First-principles data

crystal; symmetry; system; method; remark; result
ZnO; -; substitutional manganese impurity at the zinc site, charge 0, spin 5/2, about C3v symmetry, nucleus: Zn with 4 O at 1.97 to 1.98 Å, 3.22 Å from the atom with the most spin, mean of 3 alike; DD-PBE0 on HSE06 geometries; -; "zinc-67 nuclear quadrupole coupling constant (NQCC) 2.11 MHz; spin density integrated over the atom's Voronoi cell 0.003 electrons"
InGaZnO4; P2/m; N on O's site next to N on O's site, Ga and Zn ordered in rows, charge +2, spin 1, on the O site with 2 Ga and 2 Zn at a mean 1.99 Å and the O site with 3 In and 1 Zn at a mean 2.12 Å, about C1 symmetry, nucleus: Zn with 3 O at 1.96 to 2.00 Å and 1 N at 2.08 Å, 2.83 Å from the atom with the most spin; r2SCAN on HSE06 geometries; the ground state is unsure; "zinc-67 nuclear quadrupole coupling constant (NQCC) 13.7 MHz; spin density integrated over the atom's Voronoi cell 0.056 electrons"
bixbyite In2O3; Ia-3; N on O's site next to Zn on In's site, charge -1, spin 1/2, on the In site with 6 O at a mean 2.19 Å, about C1 symmetry, nucleus: Zn with 5 O at 2.01 to 2.22 Å, part of the defect, 2.63 Å from the atom with the most spin; r2SCAN on HSE06 geometries; the sign means little, as η is near 1; zinc-67 nuclear quadrupole coupling constant (NQCC) 10.7 MHz